First-principles data

According to DD-PBE0 on HSE06 geometries, the Ge_{Ga}–N_{i} complex in gallium nitride (GaN) (charge +1, spin 1/2, about C1 symmetry) has a N↑ − N↓ summed over all Ga atoms of 0.05 electrons, a N↑ − N↓ summed over all Ge atoms of 0.02 electrons and a N↑ − N↓ summed over all N atoms of 0.93 electrons.